Computed values

compound	symmetry	case	functional	remark	gallium-69 contact hyperfine constant [MHz]	anisotropic part (A∥ − a<sub>iso</sub>)/2 of the ⁶⁹Ga hyperfine interaction [MHz]
wurtzite GaN	P63mc	Ca on Ga's site next to Si on Ga's site, charge +1, spin 1/2, about C1 symmetry, nucleus: Ga with 4 N at 1.92 to 1.98 Å, 1.98 Å from the atom with the most spin	HSE06	the isotropic part lacks core polarization	-82.0	-2.04
β-gallium oxide	C2/m	molybdenum-for-gallium substitution, charge 0, spin 3/2, on the Ga site with 6 O at a mean 2.00 Å, about Cs symmetry, nucleus: Ga with 4 O at 1.83 to 1.87 Å, 3.43 Å from the atom with the most spin, mean of 2 alike	PBEsol on HSE06 geometries	the isotropic part lacks core polarization	15.2	0.68